First-principles data

Task: estimate the RPBE on r2SCAN+rVV10 geometries result for one Pd atom on free-standing monolayer 1H-WSe2 with two neighbouring empty Se columns (remark: not checked against measurements; leaving the opening costs more).
Answer: trans-sheet penetration energy barrier measured from the as-landed position 1.84 eV

Q: What does r2SCAN+rVV10 give for one Fe atom on free-standing monolayer 1T-HfSe2 with one Se vacancy in the upper face (remark: not checked against measurements; assumes that the spin changes freely)?
A: The through-layer migration barrier for an atom landing on the upper face, relative to its landing site is 0.81 eV and the crossing barrier from the lower face to the upper face, with the landed adatom as initial state is 1.13 eV.

Task: estimate the rev-vdW-DF2 on r2SCAN+rVV10 geometries result for one Sn atom on free-standing pristine monolayer InSe (remark: not checked against measurements).
Answer: trans-sheet penetration energy barrier measured from the as-landed position 1.61 eV

Q: What does HSE06+rVV10 on r2SCAN+rVV10 geometries give for Cs single atom on defective free-standing 1H-MoS2 monolayer with a four-atom vacancy (1 Mo + 3 neighbouring S) cut from the upper side (remark: not checked against measurements)?
A: The through-layer migration barrier for an atom landing on the upper face, relative to its landing site is 4.89 eV and the crossing barrier from the lower face to the upper face, with the landed adatom as initial state is 4.90 eV.

Q: What does r2SCAN+rVV10 give for one Mo atom on suspended monolayer 1H-MoS2 where the two S atoms of one column are both exchanged for O (remark: not checked against measurements; a trap on the path costs more to leave; assumes that the spin changes freely)?
A: The trans-sheet penetration energy barrier measured from the as-landed position is 2.35 eV.

Q: What does r2SCAN+rVV10 give for single Pd atom on freestanding 1T-ZrS2 monolayer with two S vacancies at nearest sites on opposite faces (remark: not checked against measurements; the empty opening is metastable)?
A: The trans-sheet penetration energy barrier measured from the as-landed position is 1.11 eV.

Task: estimate the RPBE on r2SCAN+rVV10 geometries result for one Li atom on free-standing monolayer 1H-MoTe2 with O in place of one Te of the upper face (remark: not checked against measurements).
Answer: through-layer migration barrier for an atom landing on the upper face, relative to its landing site 2.64 eV and crossing barrier from the lower face to the upper face, with the landed adatom as initial state 2.05 eV

Q: What does rev-vdW-DF2 on r2SCAN+rVV10 geometries give for one Ni atom on free-standing pristine monolayer 1H-MoS2, at 6% biaxial tension (remark: not checked against measurements)?
A: The trans-sheet penetration energy barrier measured from the as-landed position is 1.47 eV.

Task: estimate the HSE06+rVV10 on r2SCAN+rVV10 geometries result for single Rh atom on freestanding pristine monolayer 1H-MoSe2 (remark: not checked against measurements).
Answer: trans-sheet penetration energy barrier measured from the as-landed position 1.80 eV

Q: What does r2SCAN+rVV10 give for one Y atom on a perfect, vacancy-free 1T-PtS2 ML sheet (freestanding) (remark: not checked against measurements; a trap on the path costs more to leave)?
A: The trans-sheet penetration energy barrier measured from the as-landed position is 1.54 eV.

Task: estimate the RPBE on r2SCAN+rVV10 geometries result for Pd single atom on free-standing 1L 1T-PtSe2 with one V_Pt (remark: not checked against measurements; may not be converged; a trap on the path costs more to leave; the highest hop lies on one face, not in the crossing).
Answer: through-layer migration barrier for an atom landing on the upper face, relative to its landing site 0.20 eV and crossing barrier from the lower face to the upper face, with the landed adatom as initial state 1.57 eV

Q: What does RPBE on r2SCAN+rVV10 geometries give for one Pt atom on suspended single-layer 1H-MoSe2 with one O substituting for Se on the upper side (remark: not checked against measurements)?
A: The through-layer migration barrier for an atom landing on the upper face, relative to its landing site is 2.40 eV and the crossing barrier from the lower face to the upper face, with the landed adatom as initial state is 2.69 eV.

Q: What does rev-vdW-DF2 on r2SCAN+rVV10 geometries give for Y adatom on free-standing graphene with a 21.8° tilt grain boundary of pentagon-heptagon pairs (remark: not checked against measurements)?
A: The trans-sheet penetration energy barrier measured from the as-landed position is 6.53 eV.

Q: What does RPBE on r2SCAN+rVV10 geometries give for one Na atom on free-standing monolayer 1H-MoS2 with Re in place of one Mo (remark: not checked against measurements)?
A: The trans-sheet penetration energy barrier measured from the as-landed position is 7.37 eV.

Q: What does r2SCAN+rVV10 give for one Li atom on suspended single-layer 1H-MoSe2 with one O substituting for Se on the upper side (remark: not checked against measurements)?
A: The through-layer migration barrier for an atom landing on the upper face, relative to its landing site is 3.75 eV and the crossing barrier from the lower face to the upper face, with the landed adatom as initial state is 3.21 eV.

Q: What does HSE06+rVV10 on r2SCAN+rVV10 geometries give for Ru single atom + V_S(top) in free-standing 1T-SnS2 monolayer (remark: not checked against measurements; from below, a trap on the path costs more to leave)?
A: The through-layer migration barrier for an atom landing on the upper face, relative to its landing site is 1.76 eV and the crossing barrier from the lower face to the upper face, with the landed adatom as initial state is 1.42 eV.

Q: What does RPBE on rev-vdW-DF2 geometries give for one Nb atom on a free-standing 1H-NbS2 monolayer with a top-bottom S vacancy pair at the closest possible separation (remark: not checked against measurements; a trap on the path costs more to leave)?
A: The trans-sheet penetration energy barrier measured from the as-landed position is 1.47 eV.

Task: estimate the r2SCAN+rVV10 result for single Sn atom on freestanding monolayer 1H-WSe2 with a V_W defect (remark: not checked against measurements; a trap on the path costs more to leave; from below, a trap on the path costs more to leave; assumes that the spin changes freely; leaving the opening costs more).
Answer: through-layer migration barrier for an atom landing on the upper face, relative to its landing site 0.84 eV and crossing barrier from the lower face to the upper face, with the landed adatom as initial state 0.83 eV

Q: What does rev-vdW-DF2 on r2SCAN+rVV10 geometries give for single Y atom on freestanding 1T-TiS2 monolayer with two S vacancies at nearest sites on opposite faces (remark: not checked against measurements; the empty opening is metastable; assumes that the spin changes freely)?
A: The trans-sheet penetration energy barrier measured from the as-landed position is 0.85 eV and the through-sheet diffusion barrier from the deepest site is 0.89 eV.

Task: estimate the HSE06+rVV10 on r2SCAN+rVV10 geometries result for Bi single atom + V_S(top) in free-standing 1T-TiS2 monolayer (remark: not checked against measurements).
Answer: through-layer migration barrier for an atom landing on the upper face, relative to its landing site 3.15 eV and crossing barrier from the lower face to the upper face, with the landed adatom as initial state 2.26 eV

Task: estimate the HSE06+rVV10 on r2SCAN+rVV10 geometries result for a single Na atom on unsupported monolayer hexagonal BN with one B vacancy at 6% equibiaxial tensile strain (remark: not checked against measurements; leaving the opening costs more).
Answer: trans-sheet penetration energy barrier measured from the as-landed position 1.51 eV

Task: estimate the RPBE on r2SCAN+rVV10 geometries result for one Pd atom on free-standing pristine monolayer 1T-SnS2 (remark: not checked against measurements).
Answer: trans-sheet penetration energy barrier measured from the as-landed position 2.02 eV

Task: estimate the HSE06+rVV10 on r2SCAN+rVV10 geometries result for one In atom on free-standing monolayer 1H-MoS2 with two neighbouring S vacancies in the upper face (remark: not checked against measurements).
Answer: through-layer migration barrier for an atom landing on the upper face, relative to its landing site 4.71 eV and crossing barrier from the lower face to the upper face, with the landed adatom as initial state 4.26 eV

Task: estimate the RPBE on r2SCAN+rVV10 geometries result for K single atom + 2 V_S (adjacent, both top layer) in free-standing 1H-MoS2 monolayer (remark: not checked against measurements).
Answer: through-layer migration barrier for an atom landing on the upper face, relative to its landing site 9.57 eV and crossing barrier from the lower face to the upper face, with the landed adatom as initial state 9.36 eV

Q: What does rev-vdW-DF2 on r2SCAN+rVV10 geometries give for single Cu atom on Te-deficient freestanding monolayer 1H-MoTe2, one Te atom removed from the top surface (remark: not checked against measurements; the highest hop lies on one face, not in the crossing)?
A: The through-layer migration barrier for an atom landing on the upper face, relative to its landing site is 2.15 eV and the crossing barrier from the lower face to the upper face, with the landed adatom as initial state is 0.29 eV.

Task: estimate the r2SCAN+rVV10 result for a single Cd atom on free-standing graphene with an O-doped divacancy (4 rim C atoms replaced by O) (remark: not checked against measurements).
Answer: trans-sheet penetration energy barrier measured from the as-landed position 2.74 eV

Q: What does RPBE on r2SCAN+rVV10 geometries give for one Bi atom on suspended single-layer 1H-MoS2 with one O substituting for S on the upper side (remark: not checked against measurements; assumes that the spin changes freely)?
A: The through-layer migration barrier for an atom landing on the upper face, relative to its landing site is 7.66 eV and the crossing barrier from the lower face to the upper face, with the landed adatom as initial state is 7.67 eV.

Q: What does rev-vdW-DF2 on r2SCAN+rVV10 geometries give for one Ag adatom on freestanding perfect h-BN monolayer with the in-plane lattice expanded by 2% biaxially (remark: not checked against measurements)?
A: The trans-sheet penetration energy barrier measured from the as-landed position is 8.57 eV.

Q: What does RPBE on r2SCAN+rVV10 geometries give for one Ta atom on a free-standing 1H-WS2 sheet missing one complete WS_6 trigonal prism (remark: not checked against measurements; the empty opening is metastable; leaving the opening costs more)?
A: The trans-sheet penetration energy barrier measured from the as-landed position is 0.43 eV.

Task: estimate the rev-vdW-DF2 result for single Ir atom on freestanding monolayer 1H-TaS2 with a V_Ta defect (remark: not checked against measurements; a trap on the path costs more to leave; leaving the opening costs more).
Answer: trans-sheet penetration energy barrier measured from the as-landed position 0.01 eV

Task: estimate the HSE06+rVV10 on r2SCAN+rVV10 geometries result for lone Ir atom on substrate-free pristine single-layer graphene (remark: not checked against measurements).
Answer: trans-sheet penetration energy barrier measured from the as-landed position 7.74 eV

Q: What does r2SCAN+rVV10 give for one Au atom on suspended single-layer 1H-WSe2 with one O substituting for Se on the upper side (remark: not checked against measurements)?
A: The through-layer migration barrier for an atom landing on the upper face, relative to its landing site is 4.07 eV and the crossing barrier from the lower face to the upper face, with the landed adatom as initial state is 4.09 eV.